HCl adsorbed on Ru(0001), with a quarter layer of O in hcp hollows (2×2) (coverage 0.99 per nm², intact) was studied in RPA@PBEsol//r²SCAN+rVV10 (remark: not checked against measurements; at best metastable, as a reacted form is lower in r2SCAN+rVV10), where its adsorption energy (negative if bound) equals -0.51 eV. A vacancy of Al in α-Al2O3 (space group R-3c) (charge +2, spin 3/2, about C1 symmetry, nucleus: Al with 6 O at 1.82 to 1.99 Å, 1.94 Å from the atom with the most spin) was studied in HSE (remark: a lower, rearranged state exists; the state is in doubt), where its quadrupole coupling eQVzz/h of ²⁷Al equals 3.29 MHz, its field-gradient asymmetry η equals 0.67, its net spin on the atom (in its Voronoi cell) equals -0.007 electrons, its net s spin on the atom (in its PAW sphere) equals -0.003 electrons, its net p spin on the atom (in its PAW sphere) equals -0.004 electrons and its net d spin on the atom (in its PAW sphere) equals -0.001 electrons. Ru on Cu's site at the top of the slip by 1/6[11-2] on (111) in copper (Cu) (space group Fm-3m) was studied in r²SCAN (remark: not checked against measurements), where its segregation energy (on the site nearest the fault plane, negative if bound) equals 0.016 eV, its segregation energy (on the lowest site near the fault, negative if bound) equals -0.010 eV and its change in the fault energy per 1% of sites (estimated for a dilute random solution) equals 1.1 mJ/m². Al(N(CH3)2)3Br adsorbed on the Al-terminated Al3Ti(110) surface was studied in rev-vdW-DF2, where its net Bader charge on the adsorbate equals -1.13 e, its work function change on adsorption (one adsorbate per 1.87 nm²) equals -0.29 eV and its highest harmonic wavenumber of the adsorbate equals 3069 cm-1. Within DD-PBE0, N on O's site in amorphous InGaZnO4 of low density (5.24 g/cm³) (at an O site originally bonded to Zn at 1.99 Å, Zn at 2.00 Å, In at 2.05 Å, In at 2.16 Å) (remark: a learned potential made the glass; not checked against measurements, and a related check on crystals missed; one site in one model) is found to have a transition level below conduction band (+1/-1) of 1.44 eV and a transition level above valence band (+1/-1) of 2.22 eV. An O atom (bonded to 3 In and 1 Zn; 2.66 Å from the defect) at interstitial H (charge -1; as H on metal; nearest metals In at 2.0 Å, In at 2.0 Å, Zn at 2.8 Å, In at 2.9 Å and In at 3.8 Å) in amorphous indium-zinc oxide (1:1 In:Zn) was studied in r²SCAN (remark: not checked against measurements; a learned potential made the glass; usually not the lowest form at this charge; without the cell's charged background, about 0.2 eV higher per unit of positive charge; with the core hole its sign may differ), where its initial-state O 1s binding-energy shift (relative to its element's mean in the defect-free film) equals 0.12 eV and its initial-state O 1s binding-energy shift (relative to the same atom without the defect) equals -0.29 eV. Within transition-state theory on rev-vdW-DF2//r²SCAN+rVV10, the reaction O-H* + TiCl4 → O-TiCl3* + HCl on O-covered TiN(111) (1 ML O in the sites the next N layer would occupy), 1/3 of the O carrying H (cell footprint 0.93 nm², gas pressure set to 10 Pa) (remark: this method missed its lab check on sticking probabilities; a structure isn't fully relaxed) is found to have a Arrhenius activation energy of the reaction from the adsorbed state (250 °C) of 0.47 eV, a log10 of the rate constant of the reaction from the adsorbed state in s⁻¹ (250 °C) of 9.3, a log10 of the reverse rate constant in s⁻¹ (250 °C) of 9.4 and a log10 of the reaction probability per collision (250 °C) of -1.8. Within ωB97X-D3(BJ), gaseous SiH2BrI (name: bromoiodosilane) is found to have a Si-H distance (center to ligand) of 1.472 Å, a Si-Br distance of 2.203 Å, a Si-I distance of 2.407 Å, a Br-Si-H angle of 108 degrees, a Br-Si-I angle of 110 degrees and a H-Si-H angle of 112 degrees. Within one-shot HSE06 on r²SCAN+rVV10 orbitals and geometries, a free-standing (010) film of 6 cation layers cut from antipolar orthorhombic (Pbca) HfO2 (indexed on a 10.0 × 5.2 × 5.0 Å cell, with 5 H2O taken up on each face per 50 Å² cell) (remark: not checked against measurements; some molecules are loosely bound and turn easily; sensitive to the arrangement of H; the k-mesh can miss a band edge) is found to have an electron affinity (from the bulk band edge, mean of both faces) of 0.53 eV. Within B2GP-PLYP-D3(BJ)//ωB97X-D3(BJ), the gas-phase dissociative electron attachment e⁻ + GaCl2(OMe) → GaCl(OMe) + Cl⁻ (remark: not checked against measurements) is found to have a thermochemical threshold energy at 0 K of 0.68 eV. Within r²SCAN+rVV10, wurtzite AlN with Ca on 8.33% of the cation sites and Ti on 8.33% of the cation sites ((0001) film at -1% biaxial strain, one quasi-random Al40Ca4Ti4N48 cell) (remark: this method missed its lab check) is found to have an optical permittivity perpendicular to c of 4.70 and an optical permittivity along c of 4.99. Within HSE06 at r²SCAN's lattice, a pair made of F replacing O and P replacing Si (F_O–P_Si) in α-quartz silica (space group P3221) (charge 0, C1 symmetry, local vibrational mode: the 2nd highest of 3, mainly a stretch of Si-F, in a phonon gap) (remark: its lab check passed, but had no case like this) is found to have a harmonic wavenumber of 958 cm-1.